DFT results

Task: estimate the DFT-r2SCAN result for Co8Ga (I4/mmm).
Answer: hyperbolic bandwidth 0.00 eV and average interband ε₂ between 800 and 2500 nm 47

Q: What does DFT-r2SCAN give for AlPdMg (Pbcm, No. 57)?
A: The hyperbolic bandwidth is 0.00 eV and the average interband ε₂ between 800 and 2500 nm is 45.